Si2Zr in Cmcm, substrate-free layer, 3.96 nm thick, parallel to the (010) plane, 26 atomic planes, both surfaces ending in Si 2.14 Å above the adjacent Zr plane as cut / r2SCAN meta-GGA / relaxed interlayer spacing (layers 1 and 2 from the top) 2.236 Å / relaxed interlayer spacing (layers 2 and 3 from the top) 0.660 Å / relaxed interlayer spacing (layers 3 and 4 from the top) 1.586 Å
OsSi in Pm-3m, substrate-free layer, 1.03 nm thick, parallel to the (100) plane, 7-layer slab, Si-terminated on both sides / r2SCAN meta-GGA (remark: magnetic here, unlike the bulk, perhaps spuriously) / relaxed interlayer spacing (layers 1 and 2 from the top) 1.468 Å / relaxed interlayer spacing (layers 2 and 3 from the top) 1.458 Å / relaxed interlayer spacing (layers 3 and 4 from the top) 1.487 Å
AlPt in P213, substrate-free layer, 1.22 nm thick, parallel to the (100) plane, thickness 10 atomic layers, each face terminated by Al and Pt and cut 0.92 Å above the subsurface Al/Pt layer, ordered O adatoms on the top face only, areal density 4.2 nm⁻² / r2SCAN meta-GGA / relaxed interlayer spacing (layers 1 and 2 from the top) 0.770 Å / relaxed interlayer spacing (layers 2 and 3 from the top) 1.661 Å / relaxed interlayer spacing (layers 3 and 4 from the top) 0.908 Å
Ta2N in P-3m1, free-standing 1.17 nm thick (01-11) film, 15 atomic layers, both faces Ta-terminated and cut 0.18 Å above the next N layer / r2SCAN meta-GGA / relaxed interlayer spacing (layers 1 and 2 from the top, negative as they have swapped) -0.129 Å / relaxed interlayer spacing (layers 2 and 3 from the top) 0.350 Å / relaxed interlayer spacing (layers 3 and 4 from the top) 1.998 Å
Mo3Si in Pm-3n, substrate-free layer, 1.16 nm thick, parallel to the (100) plane, 9-atomic-layer film, mixed Mo–Si termination at each surface / r2SCAN meta-GGA / relaxed interlayer spacing (layers 1 and 2 from the top) 0.884 Å / relaxed interlayer spacing (layers 2 and 3 from the top) 1.440 Å / relaxed interlayer spacing (layers 3 and 4 from the top) 1.097 Å
Al3Cu2 in P-3m1, substrate-free layer, 0.43 nm thick, parallel to the (10-10) plane, 4-layer slab, Al-terminated on both sides / r2SCAN meta-GGA / relaxed interlayer spacing (layers 1 and 2 from the top) 1.114 Å / relaxed interlayer spacing (layers 2 and 3 from the top) 1.268 Å / relaxed interlayer spacing (layers 3 and 4 from the top) 1.114 Å
Pt2Al3 in P-3m1, free-standing 0.21 nm thick (01-12) film, 3 atomic layers / r2SCAN meta-GGA / relaxed interlayer spacing (layers 1 and 2 from the top) 0.021 Å / relaxed interlayer spacing (layers 2 and 3 from the top) 0.021 Å
Al3Ru2 in I4/mmm, substrate-free layer, 1.43 nm thick, parallel to the (001) plane, 10 atomic planes, both surfaces ending in Al 1.26 Å above the adjacent Ru plane as cut / r2SCAN meta-GGA / relaxed interlayer spacing (layers 1 and 2 from the top) 1.161 Å / relaxed interlayer spacing (layers 2 and 3 from the top) 1.556 Å / relaxed interlayer spacing (layers 3 and 4 from the top) 1.486 Å